Q: What does WC give for the (10-10) surface plane of NbV2 (P6_3/mmc, #194) (13.1 Å film)?
A: The mean density of states in a window of roughly ±0.2 eV centred on E_F is 1.095 states/eV per atom.

Task: estimate the MS1 result for substitutional erbium on the aluminum site (4-fold site) in theta-Al2O3 (1 in 24) (remark: doubtful: it includes the strain energy of another functional's geometry).
Answer: ΔE_sub 0.82 eV

Q: What does r2SCAN give for FeGe5N6O3 (P1, #1) (close pair)?
A: The total magnetization of the cell is 8 Bohr magnetons, the largest single-site spin moment (m_max) is 3.228 Bohr magnetons and the binding energy E_b of the defect pair (negative for attraction) is -0.385 eV.

Q: What does r2SCAN give for the (010) surface plane of C3Nb2Ti (C2/m, #12) (4.7 Å film)?
A: The mean density of states in a window of roughly ±0.2 eV centred on E_F is 0.449 states/eV per atom.

Q: What does HLE17 give for Cu7Zn (Fm-3m, #225)?
A: The mean density of states in a window of roughly ±0.4 eV centred on E_F is 0.257 states/eV per atom.

Q: What does WC give for the (101) surface plane of Pt4V (I4/m, #87) (9.8 Å film)?
A: The mean density of states in a window of roughly ±0.2 eV centred on E_F is 1.092 states/eV per atom.

Q: What does r2SCAN give for substitutional rhenium on the copper site in CuPt7 (Fm-3m, #225) (1 in 4) (remark: doubtful)?
A: The mean density of states in a window of roughly ±0.4 eV centred on E_F is 1.111 states/eV per atom.

Q: What does PET-MAD-S 1.6 (machine-learned potential) give for SSn2Te (Pmc2_1, #26)?
A: The shear modulus (VRH average) is 12.56 GPa, the polycrystalline Young's modulus (Hill) is 31.78 GPa, the Poisson's ratio (Voigt–Reuss–Hill average) is 0.265, the v_L (polycrystal) is 2.670 km/s, the polycrystalline transverse sound velocity is 1.510 km/s and the elastic Debye temperature θ_D is 161.0 K.

Q: What does LDA give for the (10-10) surface plane of CsKNa2Te2 (P-3m1, #164) (18.5 Å film)?
A: The EA is 3.04 eV.

Task: estimate the HSE06 result for the (11-20) surface plane of AuRbTe (P6_3/mmc, #194) (4.7 Å film).
Answer: theoretical lowest direct bandgap 2.114 eV

Task: estimate the r2SCAN result for the (001) surface plane of Hf3InTi (Cmcm, #63) (4.4 Å film).
Answer: mean density of states in a window of roughly ±0.2 eV centred on E_F 1.069 states/eV per atom

Task: estimate the PBEsol result for Ag2PtY (I4/mmm, #139).
Answer: mean density of states in a window of roughly ±0.4 eV centred on E_F 0.292 states/eV per atom

Task: estimate the PBEsol result for the (001) surface of NiCu6 (C2/m) (22.5 Å film).
Answer: mean nearest-neighbor separation 2.479 Å, slab thickness between the outermost nuclei 21.23 Å and minimum interatomic distance 2.447 Å

Q: What does r2SCAN give for Ca2CoCu2O5 (Cmmm, #65)?
A: The mean density of states in a window of roughly ±0.4 eV centred on E_F is 0.321 states/eV per atom, the degree of spin polarisation around E_F is -34.18 % and the largest single-site spin moment (m_max) is 1.976 Bohr magnetons.

Task: estimate the r2SCAN result for substitutional lithium on the gold site in tetra-auricupride (AuCu) (1 in 16).
Answer: ΔE_sub -0.44 eV

Task: estimate the HSE06 result for N substituting for O (next to 2 Sc and 1 W) in Sc2WBiO8 (Cmmm) (1 in 16).
Answer: ΔE_sub 4.90 eV

Q: What does HSE12 give for MgYAlGe2 (P3m1)?
A: The mean density of states in a window of roughly ±0.4 eV centred on E_F is 0.095 states/eV per atom.

Q: What does optB86b-vdW give for the (001) surface plane of BiNiSe (P2_13, #198) (9.2 Å film)?
A: The mean density of states in a window of roughly ±0.2 eV centred on E_F is 0.538 states/eV per atom.

Task: estimate the HISS result for the (100) surface of Cd5Se2Te3 (Imm2) (9.0 Å film).
Answer: theoretical energy gap 2.48 eV
Experimentally, bulk CdSe0.4Te0.6 (alloy) has a band gap of 1.32 eV (minimum of gap versus composition).

Q: What does LDA give for a (110)-oriented film of TeY5 (about 13 Å thick)?
A: The theoretical energy gap is 0.00 eV.

Q: What does vdW-DF3-opt2 give for substitutional selenium on the arsenic site (next to 2 Al and 2 B) in AlAs2B (P-4m2, #115) (1 in 16) (remark: doubtful: it includes the strain energy of another functional's geometry)?
A: The ΔE_sub is 0.54 eV.

Q: What does PBEsol give for the (100) surface plane of Ag2BaInMg (I-4m2, #119) (4.5 Å film) (remark: doubtful)?
A: The mean density of states in a window of roughly ±0.2 eV centred on E_F is 0.507 states/eV per atom.

Q: What does PBEsol give for the (100) surface plane of IrSrTa (P4/nmm, #129) (6.8 Å film)?
A: The workfunction is 3.42 eV.

Task: estimate the PET-OMAD-S (machine-learned potential) result for the (110) surface plane of AlRh2Sc3 (P4/mmm, #123) (6.8 Å film).
Answer: γ_surf 1.52 J m-2